With r²SCAN+U, we obtain for AlLi<sub>2</sub>MoO<sub>4</sub> [Pc] a ρ of 4.61 g cm⁻³.
With r²SCAN+rVV10, we obtain for Sr2PtSe [Fm-3m] a ρ of 7.28 g cm⁻³, an energy above the lowest-energy combination of other phases of 244 meV per atom and a cohesive energy per atom of 4.55 eV/atom.
Calculations on Ba<sub>2</sub>CuLaSe<sub>4</sub> [Cmc2<sub>1</sub>] with r²SCAN+rVV10 yield a ρ of 5.50 g cm⁻³, an energy above the lowest-energy combination of other phases of 41 meV per atom and a cohesive energy per atom of 4.92 eV/atom.
With HSEsol, we obtain for CsScCl3 [P63/mmc] a ρ of 3.36 g cm⁻³.
Calculations on Li<sub>5</sub>O<sub>8</sub>Ti<sub>3</sub> [F222] with r2SCAN yield a ρ of 3.59 g cm⁻³, an energy above the lowest-energy combination of other phases of 3 meV per atom and a cohesive energy per atom of 5.66 eV/atom.
With r²SCAN+D4, we obtain for AsCl<sub>9</sub> [C2/c] a ρ of 2.13 g cm⁻³.
With r²SCAN+rVV10, we obtain for CsLiCdTe2 [P42/mmc] a ρ of 5.06 g cm⁻³ and a cohesive energy per atom of 2.81 eV/atom.
With r2SCAN, we obtain for ScZrAl2 [P4/mmm] a ρ of 4.11 g cm⁻³, an energy above the lowest-energy combination of other phases of 52 meV per atom, a cohesive energy per atom of 4.68 eV/atom and a density of states at the Fermi level of 0.71 per eV per atom.
Calculations on AsNb<sub>2</sub>Rb<sub>3</sub>Se<sub>11</sub> [Cc] with r²SCAN+rVV10 yield a ρ of 4.66 g cm⁻³, an energy above the lowest-energy combination of other phases of -14 meV per atom and a cohesive energy per atom of 3.74 eV/atom.
Calculations on BeF<sub>4</sub>Mn [I-42m] with r²SCAN+U yield a ρ of 3.72 g cm⁻³ and an energy above the lowest-energy combination of other phases of 60 meV per atom.
With r2SCAN, we obtain for CoFe<sub>2</sub>Mn [P4/mmm] a ρ of 7.84 g cm⁻³, a cohesive energy per atom of 4.39 eV/atom and a density of states at the Fermi level of 0.419 per eV per atom.
With r²SCAN+rVV10, we obtain for RbMgSiSe3 [Cm] a ρ of 3.79 g cm⁻³ and a cohesive energy per atom of 3.73 eV/atom.
Calculations on AgNaSe [P4<sub>2</sub>/mmc] with r2SCAN yield a ρ of 5.02 g cm⁻³ and a cohesive energy per atom of 2.83 eV/atom.
Calculations on Pt<sub>2</sub>ScZr [Fm-3m] with r2SCAN yield a ρ of 11.98 g cm⁻³, an energy above the lowest-energy combination of other phases of 123 meV per atom, a cohesive energy per atom of 6.41 eV/atom and a density of states at the Fermi level of 0.83 per eV per atom.
Calculations on AsH<sub>6</sub>LiO<sub>6</sub> [P3] with PBEsol yield a ρ of 3.07 g cm⁻³.
With r2SCAN, we obtain for CaZrIr4Si4 [P4/mmm] a ρ of 10.50 g cm⁻³, an energy above the lowest-energy combination of other phases of 3 meV per atom and a density of states at the Fermi level of 0.21 per eV per atom.
With r2SCAN, we obtain for nickel monoaluminide (NiAl) [P2<sub>1</sub>3] a ρ of 5.93 g cm⁻³, an energy above the lowest-energy combination of other phases of 34 meV per atom, a cohesive energy per atom of 4.76 eV/atom and a density of states at the Fermi level of 0.27 per eV per atom. Experimentally, NiAl (Pm-3m) has a density of 5.86 g/cm³.
With r²SCAN+rVV10, we obtain for BeBrF [Cmc21] a ρ of 3.22 g cm⁻³, an energy above the lowest-energy combination of other phases of 8 meV per atom and a cohesive energy per atom of 4.41 eV/atom.
Calculations on CuFe3O6 [R3] with r²SCAN+U yield a ρ of 5.45 g cm⁻³ and an energy above the lowest-energy combination of other phases of 21 meV per atom.
Calculations on Ca<sub>5</sub>I<sub>10</sub>Pb<sub>2</sub>S<sub>2</sub> [P3m1] with r²SCAN+rVV10 yield a ρ of 4.65 g cm⁻³, an energy above the lowest-energy combination of other phases of 35 meV per atom and a cohesive energy per atom of 3.59 eV/atom.
With PBE, we obtain for CrCo5Ge2 [P4/mmm] a ρ of 8.76 g cm⁻³, an energy above the lowest-energy combination of other phases of 36 meV per atom, a cohesive energy per atom of 4.66 eV/atom and a density of states at the Fermi level of 1.05 per eV per atom.
With PBE, we obtain for BC<sub>2</sub>N [Amm2] a ρ of 1.79 g cm⁻³, an energy above the lowest-energy combination of other phases of 232 meV per atom and a cohesive energy per atom of 7.21 eV/atom.
Calculations on CaFeO3 [Pnma] with r2SCAN yield a ρ of 4.53 g cm⁻³, a cohesive energy per atom of 5.33 eV/atom and a density of states at the Fermi level of 0.059 per eV per atom.
Calculations on Ga<sub>3</sub>Rb [I-4m2] with r2SCAN yield a ρ of 4.95 g cm⁻³, an energy above the lowest-energy combination of other phases of -49 meV per atom and a cohesive energy per atom of 2.54 eV/atom.